Calculated properties

Within GGA-PBEsol, Zr4C3N [Pm-3m] is found to have a cell volume per atom of 12.5 Å³/atom.